DFT results

formula & symmetry & method & volume [Å3/atom] \\
\hline
Co$_4$Cu$_5$Ni & P2/m, no. 10 & EAM (force field) & 11.4 \\
Sn$_4$SSe$_2$Te & P4mm, no. 99 & GGA-PBEsol & 27.2 \\
Cr6AlP & Pm-3 & GGA-PBEsol & 11.2 \\
Cd2Zn5Se7 & R3m & MACE-MPA-0 (machine-learned potential) & 25.5 \\